When the initial uptake of (1,3-cyclohexadiene)(p-cymene)ruthenium with no inhibitor on oxidised Co, modelled as wurtzite CoO(0001) with 5.7 nm⁻² bridging OH, against amorphous SiO₂ with 4.1 nm⁻² OH (gas-phase precursor at a pressure of 10 Pa) is calculated with transition-state theory on rev-vdW-DF2//r²SCAN+rVV10 (no better than guessing on published processes) (remark: this method missed its lab check on sticking probabilities; first steps on ideal surfaces, not a film's selectivity; one patch of a glass that a learned potential made; the limits are for a further step that takes 1 s or no time; the slab has a lower form; this approach missed its lab check on selectivity; this method nearly closes the oxide's gap; uptake on SiO2 may be too low; uptake on oxidised Co is rough), the lower limit of the base-10 logarithm of the rate of uptake on oxidised Co relative to that on SiO₂ at 150 °C is -6.9, the lower limit of the base-10 logarithm of the rate of uptake on oxidised Co relative to that on SiO₂ at 250 °C is -5.5, the lower limit of the base-10 logarithm of the rate of uptake on oxidised Co relative to that on SiO₂ at 350 °C is -4.6, the upper limit of the base-10 logarithm of the uptake rate on oxidised cobalt relative to SiO₂ at 150 °C is 2.2, the upper limit of the base-10 logarithm of the uptake rate on oxidised cobalt relative to SiO₂ at 250 °C is 4.4 and the upper limit of the base-10 logarithm of the uptake rate on oxidised cobalt relative to SiO₂ at 350 °C is 5.1.